crystal & case & method & remark & TS energy vs. gas-phase reactant [eV] \\
\hline
loss of one O atom from adsorbed HCOOH to the Ru(0001) surface, leaving CHOH* and O*, at a PF$_{3}$ precoverage of 2.9 per nm² & periodic surface cell of 1.02 square nanometres & RPBE//rev-vdW-DF2 & any barrier to entering the layer is left out & 0.90 \\
surface reaction HI_ad → H_ad + I_ad on Mo(110) in the presence of 10.7 preadsorbed F per nm² & periodic surface cell of 1.12 square nanometres & rev-vdW-DF2 & this method missed its lab check on clean surfaces' barriers; the layer has a lower arrangement that the search missed; the layer rearranges into a higher form than its reference, and a lower one may exist; any barrier to entering the layer is left out; the saddle is mainly another motion than the bond's breaking; the top lies below the separated reactants or products & -0.62 \\